* NbZn4 (Imma, No. 74): r²SCAN Nb 4d electron count per atom (filled states) 5.3, occupied Nb 4d band centre relative to E_F -2.09 eV, Zn 3d electron count per atom (filled states) 10, occupied Zn 3d band centre relative to E_F -7.64 eV
* AgPuRuO6 (C2/c): r2SCAN+U Ru 4d electron count per atom (filled states) 5.6, Ru 4d-band center vs. VBM (occupied states) -4.41 eV, O 2p electron count per atom (filled states) 4.7, O 2p-band center vs. VBM (occupied states) -3.51 eV
* PdF2-type nickel fluoride (Pa-3, No. 205): r2SCAN+U Ni 3d electron count per atom (filled states) 8.1, Ni 3d-band center vs. VBM (occupied states) -1.91 eV, F 2p electron count per atom (filled states) 5.7, F 2p-band center vs. VBM (occupied states) -3.37 eV
* Hf5Rh2In4 (Pbam): r²SCAN Hf 5d electron count per atom (filled states) 3.0, occupied Hf 5d band centre relative to E_F -2.43 eV, Rh 4d electron count per atom (filled states) 8.3, occupied Rh 4d band centre relative to E_F -3.38 eV, In 5s electron count per atom (filled states) 1.0, occupied In 5s band centre relative to E_F -6.52 eV
* orthorhombic holmium nickelate: r2SCAN+U Ho 5d electron count per atom (filled states) 1.2, occupied Ho 5d band centre relative to E_F -3.64 eV, Ni 3d electron count per atom (filled states) 8.1, occupied Ni 3d band centre relative to E_F -3.78 eV, O 2p electron count per atom (filled states) 5.0, occupied O 2p band centre relative to E_F -3.08 eV
* Y2NiPt4Si3 (P-4m2): r²SCAN Y 4d electron count per atom (filled states) 2.1, occupied Y 4d band centre relative to E_F -2.93 eV, Ni 3d electron count per atom (filled states) 8.9, occupied Ni 3d band centre relative to E_F -1.46 eV, Pt 5d electron count per atom (filled states) 9.0, occupied Pt 5d band centre relative to E_F -4.40 eV
* C10H14N2O3 (P-1, No. 2): r2SCAN+rVV10 C 2p electron count per atom (filled states) 2.8, C 2p-band center vs. VBM (occupied states) -5.07 eV, H 1s electron count per atom (filled states) 0.6, H 1s-band center vs. VBM (occupied states) -5.55 eV, O 2p electron count per atom (filled states) 4.5, O 2p-band center vs. VBM (occupied states) -3.46 eV
* ScW2 (Fd-3m): r²SCAN Sc 3d electron count per atom (filled states) 1.8, occupied Sc 3d band centre relative to E_F -1.24 eV, W 5d electron count per atom (filled states) 5.1, occupied W 5d band centre relative to E_F -2.03 eV
* Sr4Pd3Si (Pmm2, No. 25): r²SCAN Pd 4d electron count per atom (filled states) 9.6, occupied Pd 4d band centre relative to E_F -2.70 eV, Si 3p electron count per atom (filled states) 3.7, occupied Si 3p band centre relative to E_F -1.92 eV
* Mg3Au2Zn2P4 (P-3m1, No. 164): r²SCAN Au 5d electron count per atom (filled states) 9.4, occupied Au 5d band centre relative to E_F -6.37 eV, Zn 3d electron count per atom (filled states) 10, occupied Zn 3d band centre relative to E_F -8.44 eV, P 3p electron count per atom (filled states) 4.6, occupied P 3p band centre relative to E_F -4.30 eV
* ScPtSi2 (Cmcm, No. 63): r²SCAN Sc 3d electron count per atom (filled states) 1.9, occupied Sc 3d band centre relative to E_F -2.17 eV, Pt 5d electron count per atom (filled states) 9.0, occupied Pt 5d band centre relative to E_F -4.85 eV, Si 3p electron count per atom (filled states) 3.0, occupied Si 3p band centre relative to E_F -4.41 eV
* Sr2Zn3In6 (P-62m, No. 189): r²SCAN Zn 3d electron count per atom (filled states) 10, occupied Zn 3d band centre relative to E_F -7.62 eV, In 5s electron count per atom (filled states) 1.3, occupied In 5s band centre relative to E_F -5.56 eV, In 5p electron count per atom (filled states) 2.6, occupied In 5p band centre relative to E_F -2.79 eV